Simulation summary

r²SCAN predicts that an In atom (bonded to 6 O; to 5 O without the defect; 3.14 Å from the defect) at an O vacancy (charge +2; the missing O was bonded to 2 Ga and 1 Zn; nearest metals Zn at 2.6 Å, Ga at 3.0 Å, Zn at 3.1 Å, Ga at 3.1 Å and In at 3.1 Å) in amorphous multicomponent oxide with In, Ga and Zn cations in a mole ratio of 1:1:4 (remark: not checked against measurements; a learned potential made the glass; includes a lasting rearrangement of the glass; without the cell's charged background, about 0.2 eV higher per unit of positive charge; with the core hole its sign may differ) has an In 1s BE shift (initial state only) vs. mean In BE of the defect-free film of -0.17 eV and an initial-state In 1s core-level shift (CLS) from the same atom's binding energy in the pristine structure of 0.12 eV. r2SCAN+rVV10 predicts that the reaction Ga(Me2amd)2* + H(Me2amd)(g) → Ga(Me2amd)3* + H* (on O) (Me2amd = N,N'-dimethylacetamidinate) at a top Ga atom (originally bonded to 3 O) on bare (010) surface of β-Ga2O3 (cell area 1.37 nm²) (remark: not checked against measurements; a state may be metastable; crowded by its periodic images; the surface is metastable, as it has a lower form) has a reaction energy for uptake of the ligand of -1.59 eV. r2SCAN on HSE06 geometries predicts that a rhodium dopant on a gallium site (Rh_Ga) in indium gallium zinc oxide InGaZnO4 (P2/m, monoclinic) (row-ordered Ga/Zn, charge state +1, S = 1/2, approximate Cs symmetry) has a total spin population on the Ga atoms of 0.02 electrons, a total spin population on the In atoms of 0.00 electrons, a total spin population on the O atoms of 0.35 electrons, a total spin population on the Rh atoms of 0.61 electrons and a total spin population on the Zn atoms of 0.02 electrons. scalar-relativistic ωB97M-V gives an isolated pair of neutral V and Os atoms (lowest electronic state found, classical scattering by the repulsive part of the potential, by centre-of-mass energy) (remark: not checked against measurements) a momentum-transfer cross section at 100 eV of 3.87 Å², a momentum-transfer cross section at 300 eV of 2.59 Å², a momentum-transfer cross section at 1000 eV of 1.52 Å² and a momentum-transfer cross section at 3000 eV of 0.830 Å².